Simulation summary

[r²SCAN] CaAlSi (P-6m2): ΔEf = -0.44 eV atom⁻¹
[HSE06] RbAgPdF6 (F-43m): calculated VBM–CBM gap = 1.89 eV
[r²SCAN] Na3ZnO(PO4) (Pna21): magnetic moment per atom = 0.00 Bohr magnetons per atom
[r²SCAN] Ca2MnGe2 (Cmcm): largest atomic magnetic moment = 3.90 Bohr magnetons, magnetic polarization J = 0.00 T, Fermi-level spin polarization magnitude = 0.0 %, min(E_non-FM) − EFM = -291 meV per magnetic atom
[r²SCAN] SrFe2O4 (Cm): density = 4.34 g/cm3, formation energy ΔEcp relative to the most competing phases = -8 meV atom⁻¹, cohesive energy per atom = 5.36 eV atom⁻¹
[r²SCAN] Ni2CoGa (I4/mmm): magnetic moment per atom = 0.56 Bohr magnetons per atom
[r²SCAN] BaB2O4 (Aea2): ΔEf = -2.88 eV atom⁻¹
[r²SCAN] BaCu2Se2 (Pnma): ΔEf = -1.05 eV atom⁻¹
[r2SCAN+rVV10] TlHgCl3 (Pnma): ΔEf = -1.00 eV atom⁻¹
[r2SCAN+rVV10] BC8N (Pm): largest atomic magnetic moment = 0.08 Bohr magnetons, magnetic polarization J = 0.00 T, Fermi-level spin polarization magnitude = 23 %, min(E_non-FM) − EFM = 7 meV per magnetic atom
[r2SCAN+rVV10] AgAuSe (Cmcm): ΔEf = -0.06 eV atom⁻¹
[r²SCAN] NaAgF4 (C2/m): density = 3.94 g/cm3, formation energy ΔEcp relative to the most competing phases = 26 meV atom⁻¹, cohesive energy per atom = 3.11 eV atom⁻¹ [lab value: NaAgF4 (KBrF4 type, I4/mcm): density = 4.23 g/cm³ (powder, X-ray density)]